Calculated properties

compound  system  functional  remark  EB(Ge 3d5/2) (E_vac = 0, calibrated to one experimental line) [eV]  Ge 3d5/2 chemical shift referenced to the substrate's own Ge 3d5/2 line [eV]
Ge(111):H with a single H on every topmost Ge atom  surface Ge atom (bonded to H and 3 Ge; level with the surface's top heavy atom; one of 9 alike)  PBEsol ΔSCF on r2SCAN+rVV10 geometries  a 3p hole stands in for the 3d one  33.96  0.14